DFT results

Zn$_3$NiTe$_5$ (P3) was studied in r2SCAN+rVV10 (remark: the magnetic order is undecided), where its largest atomic moment equals 0.40 μB, its magnetisation equals 0.01 T, its size of the spin polarisation at Fermi level equals 12 % and its lead of parallel spins over the best other order equals 0.0 meV per magnetic atom.
Within r2SCAN+rVV10, Ca$_2$Y$_3$Bi$_3$ (P6$_3$/mcm) (remark: the magnetic order is undecided) is found to have a largest atomic moment of 0.18 μB, a magnetisation of 0.08 T, a size of the spin polarisation at Fermi level of 26 % and a lead of parallel spins over the best other order of 1.1 meV per magnetic atom.
ScMoO$_2$ (P-1) was studied in DFT (r2SCAN), where its largest atomic moment equals 1.53 μB and its lead of parallel spins over the best other order equals -224 meV per magnetic atom.
CrVTe4 (P21/c) was studied in r2SCAN+rVV10, where its largest atomic moment equals 2.94 μB, its magnetisation equals 0.38 T, its size of the spin polarisation at Fermi level equals 99 % and its lead of parallel spins over the best other order equals 14 meV per magnetic atom.
PrEuTiO$_4$ (Pca2$_1$) was studied in r2SCAN+U (remark: 4f moments left out; the magnetic order is undecided), where its largest atomic moment equals 6.60 μB, its magnetisation equals 0.92 T and its lead of parallel spins over the best other order equals 0.0 meV per magnetic atom.
Within DFT (r2SCAN), Fe$_3$Se$_2$S (Pmmn) is found to have a largest atomic moment of 3.01 μB, a magnetisation of 0.00 T and a lead of parallel spins over the best other order of -344.3 meV per magnetic atom.
LiMnOs3 (C2/m) was studied in DFT (r2SCAN), where its largest atomic moment equals 3.76 μB and its lead of parallel spins over the best other order equals -210 meV per magnetic atom.
Sc$_2$TiSi (Pbcm) was studied in DFT (r2SCAN) (remark: the magnetic order is undecided), where its largest atomic moment equals 0.70 μB, its magnetisation equals 0.02 T, its size of the spin polarisation at Fermi level equals 21 % and its lead of parallel spins over the best other order equals -3 meV per magnetic atom.
Within DFT (PBEsol), CrMn$_2$SiC (Cmcm) is found to have a largest atomic moment of 0.83 μB, a magnetisation of 0.00 T, a size of the spin polarisation at Fermi level of 0.00 % and a lead of parallel spins over the best other order of -40 meV per magnetic atom.
Within r2SCAN+U+rVV10, Bi$_2$Fe$_2$O$_5$ (Pnma) is found to have a largest atomic moment of 3.43 μB, a magnetisation of 0.00 T and a lead of parallel spins over the best other order of -36 meV per magnetic atom.
Within DFT (r2SCAN), Ti$_7$Mn$_8$Al (Pm-3m) is found to have a largest atomic moment of 2.22 μB, a magnetisation of 0.47 T and a size of the spin polarisation at Fermi level of 61 %.
Within DFT (r2SCAN), BaTiIrO6 (P312) (remark: the magnetic order is undecided) is found to have a largest atomic moment of 1.15 μB and a magnetisation of 0.00 T.
LuCrCoSi$_2$ (P4/nmm) was studied in DFT (r2SCAN), where its largest atomic moment equals 2.68 μB, its magnetisation equals 0.00 T, its size of the spin polarisation at Fermi level equals 0.00 % and its lead of parallel spins over the best other order equals -349 meV per magnetic atom.
Experimentally, CaFe2O4 (Pnma) has an ordered moment of 4 μB (for Fe, 4.2 K). CaFe2O4 (P21) was studied in hybrid DFT (HSE06), where its largest atomic moment equals 3.72 μB, its magnetisation equals 0.00 T and its lead of parallel spins over the best other order equals -277 meV per magnetic atom.
Within DFT (r2SCAN), Re3FeRu2B6 (P-6m2) is found to have a largest atomic moment of 3.06 μB, a magnetisation of 0.00 T, a size of the spin polarisation at Fermi level of 0.00 % and a lead of parallel spins over the best other order of -121 meV per magnetic atom.
Within r2SCAN+rVV10, VOSe (C2/m) (remark: the magnetic order is undecided) is found to have a largest atomic moment of 1.33 μB, a magnetisation of 0.25 T, a size of the spin polarisation at Fermi level of 80 % and a lead of parallel spins over the best other order of 2 meV per magnetic atom.
Within r2SCAN+U, CsNiO2 (I-42d) is found to have a largest atomic moment of 1.79 μB, a magnetisation of 0.00 T and a lead of parallel spins over the best other order of -279 meV per magnetic atom.
Within r2SCAN+U, ZnFeInO$_4$ (C2/m) is found to have a largest atomic moment of 3.84 μB, a magnetisation of 0.00 T and a lead of parallel spins over the best other order of -114 meV per magnetic atom.
Within DFT (r2SCAN), Mn2FeS3 (P4/nmm) is found to have a largest atomic moment of 4.25 μB, a magnetisation of 0.00 T, a size of the spin polarisation at Fermi level of 0.00 % and a lead of parallel spins over the best other order of -112 meV per magnetic atom.
Within DFT (r2SCAN), MnPd$_5$As (P4/mmm) is found to have a largest atomic moment of 4.26 μB, a magnetisation of 0.49 T, a size of the spin polarisation at Fermi level of 35 % and a lead of parallel spins over the best other order of 23 meV per magnetic atom.
Within r2SCAN+U+rVV10, BiCoGaO6 (P1) is found to have a largest atomic moment of 0.56 μB.
Within DFT (r2SCAN), ScOsO4 (P21212) is found to have a largest atomic moment of 1.15 μB, a magnetisation of 0.00 T and a lead of parallel spins over the best other order of -255 meV per magnetic atom.
Within r2SCAN+U+rVV10, AgVO$_2$(NO$_3$) (P2$_1$/m) (remark: the magnetic order is undecided) is found to have a largest atomic moment of 0.74 μB, a magnetisation of 0.12 T and a lead of parallel spins over the best other order of 0.0 meV per magnetic atom.
Within r2SCAN+U, VMo$_2$O$_5$ (Cc) is found to have a largest atomic moment of 1.69 μB, a magnetisation of 0.25 T and a lead of parallel spins over the best other order of -18 meV per magnetic atom.